First-principles data

α-cristobalite SiO2(101) surface with 4.9 single silanol groups per nm², band of the O-H stretch of OH bonded to Si (one mode per cell) at the reacting site before the step O-SiMe3* + SiH(NMe2)3 → O-SiH(NMe2)2* + SiMe3(NMe2) (earlier: SiMe3(NMe2) binds at O-H and loses NMe2 as HNMe2), 1.6 nm² cell | r2SCAN+rVV10 | bond length averaged over the stretching bonds: 0.963 Å | interatomic force constant along the bond axis, from the Cartesian Hessian: 48.9 eV/Å²